{"formula": "Ru-decorated Σ5(001) twist GB in fcc-Cu", "case": "occupying Cu lattice sites, 1.56 solutes per nm²", "xc": "DFT-LDA", "remark": "the functionals differ on the solute's moment", "Ru solute magnetic moment [μB]": 0.00}
{"formula": "single Ru atom on unsupported graphene with a 5-7-7-5 Stone-Wales defect", "xc": "rev-vdW-DF2 on r²SCAN+rVV10 geometries", "remark": "the same calculation in r2SCAN+rVV10 missed its lab check", "E_sheet + E_free atom − E_sheet+atom at the most stable site [eV]": 2.85, "ETS (through-sheet penetration, free atom = 0) [eV]": 0.10, "ΔE at the most stable site, relative to an adatom on the defect-free sheet [eV]": -1.02, "energy difference between the penetration transition state and an adatom on the pristine sheet, positive if the transition state is higher [eV]": 1.93}
{"formula": "β-Si3N4(10-10) with NH2 and NH coverages of 4.5 and 4.5 nm⁻²", "case": "recoil ejection of NH2 from the surface, NH2 with 1 N-Si bond to the surface given 5.418 eV of translational energy straight out along the normal, its N starting 0.52 Å under the highest atom, single run in a 1.32 nm² cell at 0 K", "xc": "r²SCAN molecular dynamics", "magnetisation integrated within the NH2 group's atomic spheres at t = 7.01 fs [μB]": 0.00, "magnetisation integrated within the NH2 group's atomic spheres at t = 15.56 fs [μB]": 0.00, "magnetisation integrated within the NH2 group's atomic spheres at t = 27.56 fs [μB]": 0.43, "magnetisation integrated within the NH2 group's atomic spheres at t = 42.56 fs [μB]": 0.55, "magnetisation integrated within the NH2 group's atomic spheres at t = 60.56 fs [μB]": 0.56}
{"formula": "polar orthorhombic Hf0.5Zr0.5O2 (space group Pca2_1) with 12.5% of the cations replaced by Al and 6.25% of the anions replaced by F", "case": "σ = 0, Hf14Zr14Al4O60F4 SQS (one configuration), monodomain, direction 1 = longest axis, direction 3 = +P defined from the fluorite structure", "xc": "GGA-PBEsol", "remark": "not checked against measurements; a more distorted form of the stress-free polar phase is lower; uncertain, as one strain is very soft", "piezoelectric strain coefficient d33 [pm/V]": -2.2, "piezoelectric strain coefficient d31 [pm/V]": -7.7, "piezoelectric strain coefficient d32 [pm/V]": -1.4, "piezoelectric strain coefficient d15 [pm/V]": -11.5, "piezoelectric strain coefficient d24 [pm/V]": 8.4}
{"formula": "fluorinated α-Al2O3(0001) with 15.3 F/nm²", "case": "ligand transfer F* + BCl3 → Cl* + BFCl2, which hands Cl to a top Al atom (originally bonded to 3 O and 3 F; already with 2 Cl in place of as many F), periodic surface cell, 1.37 nm² in area", "xc": "ωB97M-V//r²SCAN+rVV10", "remark": "not checked against measurements; a surface atom is also pulled from its site", "reaction energy from the separated reactants to the adsorbed products, before desorption [eV]": 1.13}
{"formula": "H-free amorphous silicon oxycarbide with 9 at.% C (Si42C10O64 model)", "case": "reaction Si-O + NH3 → Si-NH2 + H-O of one molecule with one Si-O bond, at one 1.68 Å bond picked for a low transition state and for a low product, with the attacked Si bonded to 3 O and 1 C, and the leaving O to 2 Si at an angle of 125° to the bond, with the molecule beside it, before it reacts", "xc": "r²SCAN+rVV10", "remark": "the glass is a bond-switching model", "distance between the attacked Si and the leaving O [angstrom]": 1.77, "Si(attacked)–N(molecule) distance [angstrom]": 1.97, "distance between the attacking molecule's nitrogen and the transferring hydrogen [angstrom]": 1.02, "distance d(O–H) between the leaving and transferred atoms [angstrom]": 2.39}
{"formula": "Ru(0001) with 1.0 F/nm² on the terrace", "case": "etch step *RuOF + *F → RuOF2(g) (the Ru is an adatom, and takes F from the terrace), periodic surface cell, 1.01 nm² in area", "xc": "RPBE//r²SCAN+rVV10", "remark": "not checked against measurements; its electronic state is in doubt", "activation energy barrier [eV]": 0.49}
{"formula": "Si-substituted Pca2₁ HfO2, 6.25% of cation sites", "case": "in-plane lattice fixed to the polar phase's (001) plane at -2% biaxial strain, most stable orientation of this phase, one Hf30Si2O64 special quasirandom structure", "xc": "r²SCAN+rVV10", "remark": "not checked against measurements", "minimum pseudocubic lattice parameter [angstrom]": 4.888, "intermediate edge length of the pseudocubic cell [angstrom]": 5.084, "longest pseudocubic lattice parameter [angstrom]": 5.165}
{"formula": "In-Ga-Zn oxide (amorphous, 3:1:2 metal atomic ratio)", "case": "O atom (bonded to 1 In, 1 Ga and 2 Zn at 1.90 to 2.23 Å), melt-quench model no. 7, without defects", "xc": "r²SCAN with semicore states", "remark": "such values missed their lab check; a learned potential made the glass", "¹⁷O NMR quadrupolar coupling parameter C_Q [MHz]": 1.82}
{"formula": "single gas-phase pair of neutral Ge and Kr atoms", "case": "lowest potential curve found, separated-atom asymptote set to zero", "xc": "scalar-relativistic Hartree-Fock", "remark": "not checked against measurements", "E_int at R = 1.2 Å [eV]": 65.44, "E_int at R = 1.3 Å [eV]": 45.11, "E_int at R = 1.4 Å [eV]": 31.18, "E_int at R = 1.5 Å [eV]": 21.63, "E_int at R = 1.6 Å [eV]": 15.07, "E_int at R = 1.8 Å [eV]": 7.451}
{"formula": "Ag2 adsorbed on single-layer 1T-HfS2", "case": "lowest-energy isomer identified, without surface reaction", "xc": "r²SCAN+rVV10", "remark": "this method missed its lab check", "island binding energy per atom with respect to well-separated adatoms (> 0 if bound) [eV]": -0.02, "energy cost of splitting off one atom as an isolated adatom [eV]": -0.03, "formation energy per atom with respect to bulk metal [eV]": 1.71, "per-atom atomisation energy of the adsorbed cluster into gas-phase atoms, leaving the clean slab [eV]": 1.46}
{"formula": "reaction Ru(EtCp)2(g) + SiH4(g) → RuSi(s) + 2 cyclo[C(CHCH3)CHCHCHCH](g) + 3 H2(g)", "xc": "optB88-vdW//rev-vdW-DF2", "remark": "this method missed its lab check, putting depositions too far uphill", "electronic energy change of the reaction, ΔE [eV]": 1.17, "reaction free energy at 200 °C with each gas at 1 bar [eV]": -1.29, "reaction free energy at 300 °C with each gas at 1 bar [eV]": -1.73, "reaction free energy at 400 °C with each gas at 1 bar [eV]": -2.17}
{"formula": "reaction Mo((CH3)3CN)2* + O* → Mo(CH3C(CH2)(CH3)N)((CH3)3CN)* + OH* on Mo(321)", "xc": "RPBE//rev-vdW-DF2", "reaction barrier referenced to the separately adsorbed reactants [eV]": 1.10}
{"formula": "wurtzite GaN with 12.5% Li and 25% Si on the cation sublattice", "case": "fully relaxed, single Ga30Si12Li6N48 SQS, single domain", "xc": "GGA-PBEsol", "remark": "not checked against measurements", "C11 [GPa]": 318, "C12 [GPa]": 113, "C13 [GPa]": 87, "C33 [GPa]": 352, "C44 [GPa]": 89}
{"formula": "orthorhombic (Pca2_1) ZrO2(111) ferroelectric capacitor with N-terminated WN(0001) electrodes at zero bias", "case": "6 cation layers thick, NiAs-type WN strained to match the film, abrupt interfaces, single domain, polarization referenced to cubic fluorite", "xc": "PBEsol with a finer k-mesh on r²SCAN+rVV10 geometries", "remark": "the same calculation in r2SCAN+rVV10 missed its lab check; an electrode reconstructed; includes any change in the interface's bonding", "electron barrier change ΔΦn upon polarization switching (away from the electrode minus toward it) [eV]": 0.83}
{"formula": "amorphous In-Ga mixed oxide with a molar In-to-Ga ratio of 1:2", "case": "Ga atom (bonded to 4 O; to 5 O without the defect; 1.79 Å from the defect) at an O vacancy (charge +2; the missing O was bonded to 1 In and 2 Ga; nearest metals Ga at 1.8 Å, Ga at 2.2 Å, In at 2.7 Å, Ga at 3.5 Å and Ga at 3.5 Å)", "xc": "HSE06 on r²SCAN geometries", "remark": "such values missed their lab check; a learned potential made the glass; includes a lasting rearrangement of the glass", "C_Q(⁷¹Ga) [MHz]": 17.7}